Relaxed structures from a DFT study of the etch step (*N)(*O)2Si(NH2) + HF(g) + HF(g) → (*N)(*O)SiF(NH2) + *OH + HF(g) (HF breaking the Si-O back bond, with a second HF as the proton's relay) on amorphous Si2N2O with 1.7 NH2, 3.4 OH and 3.4 NH per nm²

They can include metastable forms, forms that only their symmetry keeps from distorting, and reference structures, such as a clean host or a free molecule. Many lattices were held, and may come from another functional. Learned potentials proposed many of the starting structures, and made any amorphous part.

A slab (1 F, 25 H, 38 N, 18 O and 35 Si atoms), relaxed in r2SCAN+rVV10 with the first 43 atoms held:
117
Lattice="10.922 0 0 0.0679 10.7905 0 0 0 27.5" pbc="T T F"
H 0.708 9.594 6
H 10.115 7.177 6.79
N 0.896 10.101 6.853
H 7.609 5.787 6.981
H 4.85 7.588 7.139
H 3.106 3.447 7.18
H 0.412 4.178 7.151
H 6.426 8.573 7.28
H 3.903 5.499 7.486
H 7.761 3.693 7.649
O 9.733 1.228 7.785
H 4.053 0.94 7.923
N 7.094 8.241 7.956
Si 10.594 10.637 7.956
N 2.712 3.195 8.079
Si 4.576 6.609 8.206
Si 7.427 6.565 8.23
Si 10.137 7.73 8.165
N 9.49 9.339 8.226
N 7.232 0.273 8.261
Si 1.631 9.395 8.302
H 3.095 9.39 8.338
N 7.762 3.069 8.437
Si 1.142 3.917 8.402
H 6.286 0.528 8.525
Si 8.35 1.501 8.583
N 0.922 7.84 8.628
Si 3.59 1.934 8.909
Si 7.85 9.495 8.861
N 6.018 6.035 9.082
N 8.939 6.819 9.06
N 0.775 10.541 9.269
N 3.588 7.161 9.469
O 0.424 2.97 9.571
N 1.164 5.246 9.554
Si 1.85 6.815 9.665
O 4.874 2.335 9.835
O 2.588 1.441 10.069
Si 8.107 3.356 10.133
N 8.503 1.684 10.305
N 9.365 4.446 10.44
Si 9.002 6.091 10.548
Si 0.161 4.258 10.594
Si 1.465 0.432 10.606
N 7.643 9.649 10.594
Si 6.16 5.451 10.728
N 6.68 3.817 10.95
Si 7.764 0.526 11.231
Si 3.833 7.139 11.182
Si 5.571 2.552 11.304
O 10.348 6.6 11.28
N 2.107 7.245 11.346
O 2.47 10.024 11.252
N 7.515 6.29 11.411
O 4.772 5.83 11.486
N 0.443 1.032 11.886
N 6.269 1.085 11.939
O 4.426 8.319 12.128
Si 1.817 8.776 12.055
N 0.151 9.109 12.053
N 0.443 4.022 12.311
Si 7.962 9.209 12.295
O 4.699 3.265 12.46
Si 10.44 7.641 12.537
N 8.795 10.728 12.502
Si 10.456 10.604 12.655
Si 0.837 2.417 12.863
N 8.84 7.927 12.928
Si 8.018 6.42 13.051
N 2.45 2.212 13.334
Si 5.905 0.178 13.401
N 6.625 9.342 13.373
Si 4.011 8.95 13.622
Si 3.737 3.264 13.737
Si 10.81 5.099 13.688
N 0.418 6.763 13.679
N 2.339 8.673 13.698
N 4.283 10.663 13.698
N 9.074 5.245 13.77
O 10.882 2.14 14.243
O 3.306 4.734 14.234
O 10.627 10.443 14.292
Si 3.124 1.024 14.396
N 7.024 6.584 14.425
O 6.533 0.956 14.716
Si 6.489 8.199 14.738
Si 1.414 7.671 14.764
N 4.799 8.243 14.955
N 4.225 2.241 15.063
N 0.669 4.562 15.119
Si 0.234 0.852 15.206
Si 8.132 5.473 15.253
H 4.302 7.465 15.39
N 1.898 0.546 15.471
H 0.37 3.674 15.492
Si 2.286 4.998 15.515
H 10.817 9.086 15.489
O 7.575 3.99 15.583
N 2.389 6.678 15.772
Si 5.502 1.456 15.867
O 0.557 8.499 15.885
O 7.311 8.728 16.051
H 2.122 10.54 16.08
H 7.148 3.842 16.433
H 4.784 10.033 16.365
H 6.92 9.507 16.477
H 9.45 1.022 16.61
O 10.411 0.977 16.634
H 3.276 3.381 16.61
N 8.77 6.191 16.637
H 2.259 6.936 16.746
H 8.832 7.198 16.687
N 5.07 0.091 16.798
O 2.765 4.176 16.829
F 6.147 2.395 16.986
H 9.503 5.737 17.16
H 4.723 0.206 17.739

A slab (1 F, 25 H, 38 N, 18 O and 35 Si atoms), relaxed in r2SCAN+rVV10 with the first 43 atoms held:
117
Lattice="10.922 0 0 0.0679 10.7905 0 0 0 27.5" pbc="T T F"
H 0.708 9.594 6
H 10.115 7.177 6.79
N 0.896 10.101 6.853
H 7.609 5.787 6.981
H 4.85 7.588 7.139
H 3.106 3.447 7.18
H 0.412 4.178 7.151
H 6.426 8.573 7.28
H 3.903 5.499 7.486
H 7.761 3.693 7.649
O 9.733 1.228 7.785
H 4.053 0.94 7.923
N 7.094 8.241 7.956
Si 10.594 10.637 7.956
N 2.712 3.195 8.079
Si 4.576 6.609 8.206
Si 7.427 6.565 8.23
Si 10.137 7.73 8.165
N 9.49 9.339 8.226
N 7.232 0.273 8.261
Si 1.631 9.395 8.302
H 3.095 9.39 8.338
N 7.762 3.069 8.437
Si 1.142 3.917 8.402
H 6.286 0.528 8.525
Si 8.35 1.501 8.583
N 0.922 7.84 8.628
Si 3.59 1.934 8.909
Si 7.85 9.495 8.861
N 6.018 6.035 9.082
N 8.939 6.819 9.06
N 0.775 10.541 9.269
N 3.588 7.161 9.469
O 0.424 2.97 9.571
N 1.164 5.246 9.554
Si 1.85 6.815 9.665
O 4.874 2.335 9.835
O 2.588 1.441 10.069
Si 8.107 3.356 10.133
N 8.503 1.684 10.305
N 9.365 4.446 10.44
Si 9.002 6.091 10.548
Si 0.161 4.258 10.594
Si 1.466 0.433 10.607
N 7.647 9.649 10.594
Si 6.161 5.451 10.729
N 6.68 3.817 10.95
Si 7.767 0.525 11.229
Si 3.832 7.139 11.183
O 2.474 10.023 11.248
Si 5.57 2.552 11.304
O 10.353 6.594 11.274
N 2.106 7.244 11.347
N 7.519 6.288 11.411
O 4.774 5.833 11.487
N 0.454 1.033 11.895
N 6.269 1.083 11.931
Si 1.817 8.778 12.049
N 0.152 9.109 12.041
O 4.415 8.323 12.132
N 0.429 4.017 12.317
Si 7.966 9.21 12.295
O 4.705 3.258 12.471
Si 10.446 7.639 12.525
N 8.8 10.729 12.501
Si 10.461 10.603 12.653
Si 0.84 2.419 12.881
N 8.85 7.928 12.92
Si 8.016 6.429 13.05
Si 5.9 0.176 13.388
N 2.456 2.22 13.356
N 6.624 9.348 13.365
Si 3.996 8.956 13.625
Si 10.797 5.087 13.699
N 0.409 6.751 13.672
N 2.323 8.677 13.7
N 4.278 10.667 13.699
Si 3.753 3.266 13.756
N 9.05 5.239 13.812
O 3.32 4.737 14.243
O 10.876 2.126 14.252
O 10.636 10.427 14.289
Si 3.128 1.03 14.414
N 7.005 6.62 14.394
O 6.539 0.951 14.7
Si 6.478 8.218 14.735
Si 1.404 7.66 14.757
N 4.784 8.255 14.957
N 4.239 2.238 15.085
N 0.69 4.548 15.103
Si 0.234 0.837 15.21
Si 8.054 5.487 15.256
H 4.301 7.46 15.377
N 1.899 0.552 15.486
Si 2.294 4.997 15.518
H 10.785 9.062 15.475
H 0.312 3.763 15.611
O 7.063 4.274 15.656
N 2.385 6.681 15.768
Si 5.516 1.426 15.867
O 0.502 8.451 15.876
O 7.275 8.735 16.065
H 2.138 10.58 16.133
H 4.736 10.01 16.337
H 7.309 3.667 16.358
H 9.728 6.635 16.443
H 6.846 9.494 16.493
H 9.449 0.785 16.629
O 10.401 0.927 16.637
H 3.3 3.404 16.63
N 8.979 5.966 16.585
H 2.265 6.941 16.743
N 5.049 0.055 16.775
O 2.767 4.187 16.841
F 6.262 2.275 16.994
H 8.506 6.162 17.457
H 4.73 0.164 17.727

A slab (1 F, 25 H, 38 N, 18 O and 35 Si atoms), relaxed in r2SCAN+rVV10 with the first 43 atoms held:
117
Lattice="10.922 0 0 0.0679 10.7905 0 0 0 27.5" pbc="T T F"
H 0.708 9.594 6
H 10.115 7.177 6.79
N 0.896 10.101 6.853
H 7.609 5.787 6.981
H 4.85 7.588 7.139
H 3.106 3.447 7.18
H 0.412 4.178 7.151
H 6.426 8.573 7.28
H 3.903 5.499 7.486
H 7.761 3.693 7.649
O 9.733 1.228 7.785
H 4.053 0.94 7.923
N 7.094 8.241 7.956
Si 10.594 10.637 7.956
N 2.712 3.195 8.079
Si 4.576 6.609 8.206
Si 7.427 6.565 8.23
Si 10.137 7.73 8.165
N 9.49 9.339 8.226
N 7.232 0.273 8.261
Si 1.631 9.395 8.302
H 3.095 9.39 8.338
N 7.762 3.069 8.437
Si 1.142 3.917 8.402
H 6.286 0.528 8.525
Si 8.35 1.501 8.583
N 0.922 7.84 8.628
Si 3.59 1.934 8.909
Si 7.85 9.495 8.861
N 6.018 6.035 9.082
N 8.939 6.819 9.06
N 0.775 10.541 9.269
N 3.588 7.161 9.469
O 0.424 2.97 9.571
N 1.164 5.246 9.554
Si 1.85 6.815 9.665
O 4.874 2.335 9.835
O 2.588 1.441 10.069
Si 8.107 3.356 10.133
N 8.503 1.684 10.305
N 9.365 4.446 10.44
Si 9.002 6.091 10.548
Si 0.161 4.258 10.594
Si 1.461 0.438 10.604
N 7.65 9.645 10.598
Si 6.16 5.451 10.732
N 6.681 3.816 10.949
Si 7.769 0.522 11.231
Si 3.838 7.151 11.177
O 2.467 10.029 11.24
Si 5.573 2.549 11.299
O 10.352 6.598 11.277
N 2.109 7.249 11.343
N 7.521 6.272 11.435
O 4.776 5.842 11.49
N 0.437 1.036 11.883
N 6.275 1.087 11.933
Si 1.82 8.782 12.043
O 4.435 8.351 12.088
N 0.153 9.111 12.064
N 0.438 4.025 12.313
Si 7.966 9.203 12.306
O 4.693 3.277 12.44
Si 10.446 7.637 12.536
N 8.799 10.724 12.505
Si 10.458 10.608 12.658
Si 0.832 2.419 12.861
N 8.846 7.915 12.932
Si 8.014 6.401 13.082
N 2.446 2.212 13.315
Si 5.908 0.181 13.397
N 6.633 9.35 13.386
Si 4.031 8.965 13.597
Si 3.715 3.284 13.704
Si 10.84 5.098 13.698
N 0.444 6.762 13.671
N 2.358 8.688 13.674
N 4.288 10.678 13.674
N 9.106 5.274 13.857
O 10.875 2.158 14.241
O 3.292 4.756 14.201
O 10.639 10.471 14.301
Si 3.143 1.035 14.389
N 7.073 6.613 14.485
O 6.545 0.981 14.69
Si 1.462 7.676 14.733
Si 6.477 8.226 14.769
N 4.796 8.206 14.894
N 4.223 2.28 15.028
N 0.699 4.564 15.124
Si 0.251 0.887 15.217
H 0.061 9.227 15.339
Si 8.359 5.786 15.387
H 4.282 7.474 15.378
N 1.915 0.586 15.474
Si 2.31 5.009 15.513
H 0.344 3.735 15.576
Si 5.546 1.576 15.818
N 2.402 6.688 15.767
O 0.577 8.541 15.81
H 9.967 7.445 16.086
O 7.181 8.819 16.114
H 2.184 10.653 16.156
H 7.338 3.942 16.287
O 7.995 4.631 16.436
N 9.174 6.895 16.409
H 7.937 8.259 16.426
F 6.305 2.72 16.641
H 3.304 3.387 16.58
H 9.481 0.967 16.663
O 10.442 0.994 16.651
H 2.321 6.973 16.738
O 2.82 4.194 16.819
N 5.065 0.348 16.869
H 5.683 10.285 16.892
H 9.4 6.504 17.316
H 4.635 0.543 17.76

A slab (1 F, 25 H, 38 N, 18 O and 35 Si atoms), relaxed in r2SCAN+rVV10 with the first 43 atoms held:
117
Lattice="10.922 0 0 0.0679 10.7905 0 0 0 27.5" pbc="T T F"
H 0.708 9.594 6
H 10.115 7.177 6.79
N 0.896 10.101 6.853
H 7.609 5.787 6.981
H 4.85 7.588 7.139
H 3.106 3.447 7.18
H 0.412 4.178 7.151
H 6.426 8.573 7.28
H 3.903 5.499 7.486
H 7.761 3.693 7.649
O 9.733 1.228 7.785
H 4.053 0.94 7.923
N 7.094 8.241 7.956
Si 10.594 10.637 7.956
N 2.712 3.195 8.079
Si 4.576 6.609 8.206
Si 7.427 6.565 8.23
Si 10.137 7.73 8.165
N 9.49 9.339 8.226
N 7.232 0.273 8.261
Si 1.631 9.395 8.302
H 3.095 9.39 8.338
N 7.762 3.069 8.437
Si 1.142 3.917 8.402
H 6.286 0.528 8.525
Si 8.35 1.501 8.583
N 0.922 7.84 8.628
Si 3.59 1.934 8.909
Si 7.85 9.495 8.861
N 6.018 6.035 9.082
N 8.939 6.819 9.06
N 0.775 10.541 9.269
N 3.588 7.161 9.469
O 0.424 2.97 9.571
N 1.164 5.246 9.554
Si 1.85 6.815 9.665
O 4.874 2.335 9.835
O 2.588 1.441 10.069
Si 8.107 3.356 10.133
N 8.503 1.684 10.305
N 9.365 4.446 10.44
Si 9.002 6.091 10.548
Si 0.161 4.258 10.594
Si 1.466 0.433 10.606
N 7.646 9.651 10.597
Si 6.158 5.45 10.726
N 6.68 3.817 10.95
Si 7.765 0.528 11.235
Si 3.833 7.147 11.185
O 2.47 10.023 11.249
Si 5.569 2.553 11.304
O 10.35 6.594 11.278
N 2.106 7.246 11.347
N 7.517 6.285 11.405
O 4.777 5.842 11.489
N 0.448 1.033 11.888
N 6.271 1.091 11.943
N 0.151 9.106 12.048
O 4.41 8.331 12.139
Si 1.818 8.778 12.054
N 0.429 4.017 12.316
Si 7.963 9.212 12.3
O 4.687 3.274 12.446
Si 10.441 7.638 12.531
N 8.801 10.728 12.505
Si 10.462 10.603 12.651
Si 0.836 2.415 12.874
N 8.841 7.921 12.924
Si 8.006 6.416 13.042
N 2.448 2.22 13.349
Si 5.895 0.185 13.406
N 6.624 9.355 13.373
Si 3.999 8.968 13.639
Si 3.739 3.277 13.735
Si 10.808 5.089 13.695
N 0.414 6.751 13.672
N 2.325 8.684 13.705
N 4.271 10.681 13.706
N 9.059 5.244 13.815
O 10.863 2.133 14.245
O 3.3 4.749 14.222
O 10.654 10.435 14.287
Si 3.13 1.05 14.436
N 6.993 6.595 14.387
O 6.526 0.953 14.721
Si 6.491 8.22 14.732
Si 1.408 7.668 14.756
N 4.804 8.263 14.959
N 4.245 2.275 15.063
N 0.676 4.559 15.12
Si 0.226 0.85 15.218
Si 8.118 5.576 15.274
H 4.32 7.486 15.406
H 10.824 9.111 15.423
N 1.888 0.614 15.514
H 0.382 3.675 15.506
Si 2.293 5.004 15.513
N 2.376 6.685 15.772
Si 5.491 1.441 15.878
O 7.241 4.38 15.895
O 0.467 8.446 15.854
O 7.316 8.745 16.037
H 2.142 0.03 16.302
H 9.846 6.878 16.289
H 7.574 3.661 16.434
H 7.929 8.069 16.397
H 4.94 10.004 16.409
N 8.961 6.423 16.501
H 9.421 0.672 16.594
O 10.348 0.933 16.622
H 3.319 3.411 16.607
H 2.286 6.954 16.747
N 4.796 0.162 16.765
O 2.777 4.186 16.826
F 6.263 2.297 16.978
H 8.984 6.033 17.433
H 4.921 0.169 17.767

A slab (1 F, 25 H, 38 N, 18 O and 35 Si atoms), relaxed in r2SCAN+rVV10 with the first 43 atoms held:
117
Lattice="10.922 0 0 0.0679 10.7905 0 0 0 27.5" pbc="T T F"
H 0.708 9.594 6
H 10.115 7.177 6.79
N 0.896 10.101 6.853
H 7.609 5.787 6.981
H 4.85 7.588 7.139
H 3.106 3.447 7.18
H 0.412 4.178 7.151
H 6.426 8.573 7.28
H 3.903 5.499 7.486
H 7.761 3.693 7.649
O 9.733 1.228 7.785
H 4.053 0.94 7.923
N 7.094 8.241 7.956
Si 10.594 10.637 7.956
N 2.712 3.195 8.079
Si 4.576 6.609 8.206
Si 7.427 6.565 8.23
Si 10.137 7.73 8.165
N 9.49 9.339 8.226
N 7.232 0.273 8.261
Si 1.631 9.395 8.302
H 3.095 9.39 8.338
N 7.762 3.069 8.437
Si 1.142 3.917 8.402
H 6.286 0.528 8.525
Si 8.35 1.501 8.583
N 0.922 7.84 8.628
Si 3.59 1.934 8.909
Si 7.85 9.495 8.861
N 6.018 6.035 9.082
N 8.939 6.819 9.06
N 0.775 10.541 9.269
N 3.588 7.161 9.469
O 0.424 2.97 9.571
N 1.164 5.246 9.554
Si 1.85 6.815 9.665
O 4.874 2.335 9.835
O 2.588 1.441 10.069
Si 8.107 3.356 10.133
N 8.503 1.684 10.305
N 9.365 4.446 10.44
Si 9.002 6.091 10.548
Si 0.161 4.258 10.594
Si 1.457 0.442 10.609
N 7.683 9.656 10.604
Si 6.161 5.467 10.73
N 6.685 3.828 10.955
Si 7.763 0.532 11.245
Si 3.825 7.18 11.189
Si 5.557 2.571 11.296
O 10.34 6.607 11.282
N 2.094 7.258 11.345
O 2.45 10.036 11.264
N 7.523 6.307 11.39
O 4.799 5.903 11.504
N 0.45 1.046 11.905
N 6.248 1.089 11.929
O 4.352 8.39 12.138
Si 1.802 8.785 12.064
N 0.127 9.115 12.069
O 4.604 3.376 12.322
N 0.433 4.012 12.324
Si 7.959 9.185 12.299
Si 10.427 7.639 12.545
N 8.784 10.731 12.555
Si 10.47 10.619 12.688
Si 0.876 2.419 12.893
Si 8.005 6.4 13.034
N 8.829 7.905 12.969
N 6.587 9.265 13.32
Si 5.916 0.135 13.394
N 2.493 2.229 13.379
Si 3.716 3.379 13.656
Si 10.744 5.074 13.705
N 0.367 6.741 13.69
N 2.288 8.697 13.719
Si 3.962 8.981 13.667
N 8.982 5.146 13.761
N 4.334 10.684 13.795
O 3.214 4.809 14.207
H 7.722 0.871 14.29
O 0.02 2.138 14.288
N 6.88 6.452 14.302
O 10.714 10.482 14.32
Si 3.304 1.147 14.482
O 6.8 0.835 14.594
Si 6.424 8.093 14.663
Si 1.357 7.678 14.774
N 4.458 2.419 14.903
N 4.759 8.191 14.936
O 6.92 3.71 15.08
N 0.583 4.575 15.143
Si 7.758 5.121 15.052
Si 0.381 0.864 15.249
H 4.225 7.449 15.389
N 2.057 0.647 15.54
Si 2.197 5.015 15.521
H 10.745 9.086 15.497
H 0.303 3.699 15.557
N 2.336 6.7 15.783
Si 5.743 2.922 15.908
O 0.464 8.476 15.888
O 7.358 8.53 15.941
H 7.209 9.436 16.235
H 2.322 10.742 16.253
N 8.18 5.506 16.645
H 9.605 0.853 16.705
O 10.561 0.949 16.686
O 2.575 4.154 16.82
H 8.588 6.42 16.801
H 2.156 6.937 16.755
F 6.262 1.752 16.863
H 3.559 4.129 17.017
N 5.218 4.058 17.128
H 5.678 4.962 17.101
H 8.601 4.812 17.247
H 5.331 3.695 18.068
